At the r2SCAN meta-GGA level, Sn2SbTe2 (I4/mmm) shows a width of the hyperbolic range of photon energy of 0.00 eV, a chroma C* of 2, a lightness L* of 89, a redness a* of 2, a yellowness b* of 0.00 and a least plasma energy over polarisations of 1.43 eV.
At the r2SCAN meta-GGA level, LiPtCd2 (Fm-3m) shows a width of the hyperbolic range of photon energy of 0.00 eV, a chroma C* of 19, a lightness L* of 89, a redness a* of 1, a yellowness b* of 19 and a least plasma energy over polarisations of 7.73 eV.
According to r2SCAN meta-GGA, SnTl2Sr (P4/mmm) has a width of the hyperbolic range of photon energy of 0.00 eV, a chroma C* of 1, a lightness L* of 90, a redness a* of -1, a yellowness b* of 1 and a least plasma energy over polarisations of 6.56 eV.
According to r2SCAN meta-GGA, Heusler AlAu2Sc has a width of the hyperbolic range of photon energy of 0.00 eV, a chroma C* of 16, a lightness L* of 80, a redness a* of 3, a yellowness b* of 16 and a least plasma energy over polarisations of 6.25 eV.
According to r2SCAN meta-GGA, CaGe3Sb3Te (P4/mmm) has a width of the hyperbolic range of photon energy of 0.14 eV, a chroma C* of 2, a lightness L* of 91, a redness a* of 0.00, a yellowness b* of 2 and a least plasma energy over polarisations of 2.69 eV.
At the r²SCAN+rVV10 level, PtSeI (P42/mmc) shows a width of the hyperbolic range of photon energy of 1.96 eV, a chroma C* of 8, a lightness L* of 78, a redness a* of -1, a yellowness b* of 8 and a least plasma energy over polarisations of 0.87 eV.
According to r²SCAN+rVV10, YIr2Si2 (I4/mmm) has a width of the hyperbolic range of photon energy of 0.00 eV, a chroma C* of 6, a lightness L* of 74, a redness a* of 4, a yellowness b* of 4 and a least plasma energy over polarisations of 3.88 eV.
At the r2SCAN meta-GGA level, CsCl-type HgCa (Pm-3m) shows a width of the hyperbolic range of photon energy of 0.00 eV, a chroma C* of 14, a lightness L* of 85, a redness a* of 5, a yellowness b* of 13 and a least plasma energy over polarisations of 6.69 eV.
At the r²SCAN+rVV10 level, SnBiTe (P4/nmm) shows a width of the hyperbolic range of photon energy of 0.00 eV, a chroma C* of 2, a lightness L* of 91, a redness a* of 1, a yellowness b* of -1 and a least plasma energy over polarisations of 5.26 eV.
According to r2SCAN meta-GGA, Ti2AcSrO6 (Fm-3m) has a width of the hyperbolic range of photon energy of 0.00 eV.
According to r²SCAN+rVV10, TaCsTe3 (C2221) has a width of the hyperbolic range of photon energy of 0.01 eV, a chroma C* of 12, a lightness L* of 65, a redness a* of 0.00, a yellowness b* of 12 and a share of sunlight that a flat surface absorbs of 66 %.
According to r²SCAN+rVV10, ThScS3 (Cmcm) has a width of the hyperbolic range of photon energy of 0.12 eV, a chroma C* of 12, a lightness L* of 47, a redness a* of 1, a yellowness b* of -12 and a least plasma energy over polarisations of 1.50 eV.
At the r2SCAN meta-GGA level, CaNbPt (F-43m) shows a width of the hyperbolic range of photon energy of 0.00 eV, a chroma C* of 11, a lightness L* of 77, a redness a* of -1, a yellowness b* of 11 and a least plasma energy over polarisations of 2.01 eV.
At the r2SCAN meta-GGA level, zirconium monochloride (ZrCl) (P-3m1) shows a width of the hyperbolic range of photon energy of 0.18 eV, a chroma C* of 22, a lightness L* of 76, a redness a* of -13, a yellowness b* of 18 and a least plasma energy over polarisations of 0.25 eV.
At the r2SCAN meta-GGA level, PdRhBa (Imma) shows a width of the hyperbolic range of photon energy of 0.00 eV, a chroma C* of 4, a lightness L* of 74, a redness a* of 4, a yellowness b* of 2 and a least plasma energy over polarisations of 2.93 eV.
According to r²SCAN+rVV10, Zr3N2S (P63/mmc) has a width of the hyperbolic range of photon energy of 0.00 eV, a chroma C* of 6, a lightness L* of 89, a redness a* of -3, a yellowness b* of 6 and a least plasma energy over polarisations of 3.17 eV.